First-principles data

4H-silicon carbide, Rh dopant on a Si site, 4H polytype, charge -2, spin 3/2, on the hexagonal site of Si, about C3v symmetry, nucleus: Si with 4 C at 1.82 to 1.90 Å, 3.07 Å from the atom with the most spin, mean of 6 alike / HSE06 (remark: the isotropic part lacks core polarization) / isotropic ²⁹Si hyperfine coupling a: -3.04 MHz / axial ²⁹Si hyperfine coupling b (A∥ = a + 2b): 0.21 MHz
diamond cubic silicon [Fd-3m], Au substitutional neighboring a Se substitutional, charge +1, spin 1, about C3v symmetry, nucleus: Si with 4 Si at 2.35 to 2.36 Å, 7.71 Å from the atom with the most spin, mean of 6 alike / HSE06 (remark: the ground state is unsure; the isotropic part lacks core polarization) / isotropic ²⁹Si hyperfine coupling a: -3.55 MHz / axial ²⁹Si hyperfine coupling b (A∥ = a + 2b): -1.04 MHz